Calculated properties

* Ti2N [P42/mnm], O trapped at a vacancy of N, O next to 6 Ti: RPBE on rescaled r²SCAN geometries (remark: not checked against measurements) binding energy of interstitial oxygen to the vacancy excluding ZPE (positive for attraction) 1.66 eV, O–vacancy binding energy (relative to interstitial O, positive for attraction, with r2SCAN ZPE correction) 1.65 eV
* RuCl2(CO)3 + B → RuCl(CO)3 + BCl reaction with all species adsorbed on Ru(0001): optB88-vdW//rev-vdW-DF2 (remark: the same calculation in rev-vdW-DF2 missed its lab check) E_TS − E_IS, with the reactants adsorbed separately as the initial state 0.74 eV
* HCHO_ads → HCO_ads + H_ads on silicon-terminated TiSi2(111) with the C54 structure: harmonic transition-state theory on RPBE//rev-vdW-DF2 200 °C forward rate constant, log10(k/s⁻¹) 3.2, 300 °C forward rate constant, log10(k/s⁻¹) 5.0, 400 °C forward rate constant, log10(k/s⁻¹) 6.2, log10 of the reverse rate coefficient in s⁻¹ per surface site at 300 °C, for unit coverages of the reacting species 7.1, log10 of the reaction probability per incident gas molecule at 300 °C -6.1
* α-cristobalite-type SiO2(101) with 4.9 CH3/nm² attached to surface silicon atoms, O atom (bonded to C and Si of the surface) of reacted atomic O (turned into CH3O (with CH3 from the slab, on Si)), areal coverage of 0.61 per square nanometer: r²SCAN ΔSCF on r²SCAN+rVV10 geometries (remark: its lab check passed, but had no case like this; other products may be lower) O 1s XPS binding energy referred to the vacuum level of the surface before adsorption and calibrated to a single measured peak 537.30 eV, XPS chemical shift of O 1s from the substrate component 0.47 eV, initial-state contribution to the O 1s core-level shift relative to the substrate peak 0.25 eV, final-state component of the O 1s CLS (referenced to the substrate line) 0.22 eV
* the gas-phase dissociative electron attachment e⁻ + NH2F → NHF⁻ (as loosely held pieces) + H: PBE0-D3(BJ)//ωB97X-D3(BJ) (remark: not checked against measurements) thermochemical threshold at 0 K 2.53 eV
* polar orthorhombic (Pca21) HfO2 with Ti on 12.5% of the cation sites, (111) film at +2% biaxial strain, one quasi-random Hf28Ti4O64 cell: r²SCAN+rVV10 Q_Bader(Ti), mean 2.36 e, Q_Bader(Hf), mean 2.73 e, Q_Bader(O), mean -1.34 e
* nitrogen substituting for oxygen in amorphous gallium zinc oxide with Ga:Zn = 2:1, O site, d(Ga–O) = 1.81, 1.88 Å and d(Zn–O) = 1.99 Å in the defect-free cell: HISS (remark: a learned potential made the glass; not checked against measurements, and a related check on crystals missed; a single hole may be bound too weakly; one site in one model) (0/1+) defect level below the bottom of the conduction band 2.40 eV, (1-/0) defect level below the bottom of the conduction band 1.19 eV, (0/1+) defect level above the top of the valence band 1.87 eV, (1-/0) defect level above the top of the valence band 3.07 eV
* β-Si3N4 [P63/m], N on Si's site, charge -2, spin 1/2, about C1 symmetry, nucleus: N with 2 Si at 1.61 to 1.62 Å, 2.58 Å from the atom with the most spin: r²SCAN on HSE06 geometries e²Qq/h (¹⁴N) 0.91 MHz, site spin magnetisation (Voronoi-cell integration) 0.031 electrons
* wurtzite GaN [P63mc], As on N's site, neutral: PBEsol (partly with r²SCAN force constants) + T-matrix (remark: not checked against measurements) phonon frequency at the scattering resonance 3.1 THz
* isolated Be⁰–As⁰ atom pair, most stable electronic state found, E = 0 for the dissociated atoms: scalar-relativistic LDA (remark: not checked against measurements) interaction potential at an internuclear distance of 0.8 Å 63.07 eV, interaction potential at an internuclear distance of 0.9 Å 40.90 eV, interaction potential at an internuclear distance of 1 Å 27.06 eV, interaction potential at an internuclear distance of 1.1 Å 17.79 eV, interaction potential at an internuclear distance of 1.2 Å 11.35 eV, interaction potential at an internuclear distance of 1.3 Å 6.876 eV
* a-InGaZnO4 model prepared by cooling at 270 K/ps, O atom (neighbours Ga at 1.86 Å (which has 4 O), Zn at 2.06 Å (5 O), Zn at 2.13 Å (4 O), Zn at 2.15 Å (4 O); 2.4 Å from the defect) at interstitial H (charge 0; as H on metal; nearest metals Zn at 1.7 Å, Zn at 1.7 Å, Zn at 2.6 Å, Zn at 2.7 Å and Zn at 3.0 Å): r²SCAN (remark: a learned potential made the glass; this form is never the stable one in HSE06) contact hyperfine parameter for O-17 -36.0 MHz, smallest-magnitude principal value of the ¹⁷O hyperfine tensor -21.4 MHz, intermediate-magnitude principal component of the oxygen-17 hyperfine interaction -21.5 MHz, principal value of A(¹⁷O) with the largest magnitude -65.1 MHz
* amorphous Si2N2O with 1.7 NH2, 3.4 OH and 3.4 NH per nm², reaction NH2* + H2O2 → OOH* + NH3 (surface group's replacement), A = 1.18 nm² per surface cell: r²SCAN+rVV10 (remark: one patch of a glass that a learned potential made) ZPE(TS) − ZPE(adsorbed state) 0.05 eV, zero-point energy correction to the transition-state energy relative to the separated reactants 0.13 eV, zero-point energy correction to the adsorption energy before reaction 0.09 eV
* SiH(NMe2)3 adsorbed on bare α-Al2O3(0001), 0.73 intact molecules per nm²: HSE06-D3//r²SCAN+rVV10 (remark: not checked against measurements) adsorption energy, defined as E(adsorbate/surface) − E(surface) − E(free adsorbate) -2.67 eV
* zinc blende ZnSe [F-43m, #216], Ru in an interstitial position: DD-RSH-CAM shortest Ru–Zn bond length, q = +2 2.70 Å, shortest Ru–Zn bond length, q = +1 2.63 Å, shortest Ru–Zn bond length, q = 0 2.56 Å
* reaction chd* → cyclo[CH2CHCHCHCHCH]* + H* on Ru/Si-terminated CsCl-type RuSi(110), chd: 1,3-cyclohexadiene: optB88-vdW//rev-vdW-DF2 (remark: the same calculation in rev-vdW-DF2 missed its lab check) barrier height from the adsorbed reactant to the transition state 0.91 eV, transition-state energy referenced to the vapor-phase reactant -0.50 eV
* reaction NiCp2(g) + 6 SiH2Cl2(g) → NiSi2(s) + 2 CpH(g) + 4 SiHCl3(g) + 3 H2(g): ωB97M(2) with measured sublimation enthalpies and rev-vdW-DF2's formation energy of the solid (remark: the same calculation in ωB97M-V missed its lab check) Δ_rH(298 K) -1.40 eV
* gaseous HfCl(NH2)3⁺, doublet, cation of: triamidochlorohafnium: ωB97X-D3(BJ) lowest integrated Hirshfeld spin density on an amido (NH2) ligand 0.01, highest Hirshfeld fragment spin population among the amido ligands 0.53
* gas-phase reaction Hf(NEt2)4 + HF → HfF(NEt2)3 + HNEt2: PBE0-D3(BJ) (remark: not checked against measurements; the reactants first form a complex; the barrier from the reactants' complex may be much higher) one-step activation enthalpy at 298 K relative to the separated reactants -43.5 kJ mol⁻¹, entropic term ΔS‡ of the one-step barrier at 298 K and 1 bar, measured from separated reactants -159 J/(mol K)
* cubic copper [Fm-3m, #225], free-standing 0.62 nm thick (111) film, slab of 3 atomic layers, ordered Cl adlayer (9 atoms/nm²) on the top surface: PBEsol on rescaled r²SCAN geometries (remark: this method missed its lab check on elements' work functions) WF (avg. of top and bottom faces) 5.02 eV
* the gas-phase silylation SiH2Cl2 + Si2Cl6 → SiH2ClSiCl3 + SiCl4: transition-state theory with Eckart tunneling on ωB97M-V//ωB97X-D3(BJ) (remark: not checked against measurements) log10(k_∞/cm³ molecule⁻¹ s⁻¹) at 100 °C -51.8, log10(k_∞/cm³ molecule⁻¹ s⁻¹) at 200 °C -44.0, log10(k_∞/cm³ molecule⁻¹ s⁻¹) at 300 °C -39.0, log10(k_∞/cm³ molecule⁻¹ s⁻¹) at 400 °C -35.4
* oxidative addition CuCl(g) + SiH2Cl2(g) → Cu(SiH2Cl)Cl2(g): CCSD(T)//ωB97X-D3(BJ) (remark: the same calculation in ωB97M-V missed its lab check on activation energies; its basis overbinds saddles with such heavy atoms, so the barrier is probably too low) activation enthalpy at 298 K relative to the separated reactants on the triplet surface 248.7 kJ mol⁻¹
* amorphous In-Ga-Zn oxide (In:Ga:Zn = 1:3:2), O atom (neighbours Ga at 1.85 Å (which has 4 O), Zn at 1.90 Å (4 O), Ga at 2.09 Å (5 O); 3.48 Å from the defect) at an O vacancy (charge +2; the missing O was bonded to 3 Ga; nearest metals Ga at 1.7 Å, Ga at 1.9 Å, Zn at 3.1 Å, Zn at 3.3 Å and Ga at 3.4 Å), 1 eV broadening, energy scale calibrated to ZnO's measured peak: LAK with a full core hole on r²SCAN geometries (remark: such values missed their lab check; a learned potential made the glass; includes a lasting rearrangement of the glass) rising-edge energy at 0.25 Mb in the O K-edge absorption spectrum 531.92 eV, intensity-weighted mean energy of the O K-edge absorption (528–548 eV) 538.62 eV, oxygen K-edge absorption peak energy (1st of 4 peaks) 533.8 eV, O K-edge photoabsorption peak location (no. 2 of 4) 535.9 eV, oxygen K-edge NEXAFS peak position (3rd peak out of 4) 537.3 eV, position of the 4th of 4 absorption peaks at the O K edge 542.8 eV
* gaseous AlFBr, name: bromofluoroaluminium: PBE0-D3(BJ)//ωB97X-D3(BJ) (remark: not checked against measurements) vertical IP 9.04 eV, EA (vertical) 1.75 eV, AEA 2.19 eV, E(neutral) − E(anion) at the anion's equilibrium geometry 2.66 eV
* gas-phase ion-pair formation e⁻ + BCl3(OMe2) → BCl2(OMe2)⁺ + Cl⁻ + e⁻: r²SCAN-D4//ωB97X-D3(BJ) (remark: not checked against measurements) thermochemical threshold at 0 K 6.55 eV